CO on the bare tungsten (110) surface, molecular adsorption, coverage 0.88 nm⁻² / rev-vdW-DF2 / shortest bond from adsorbate C to surface W 2.00 Å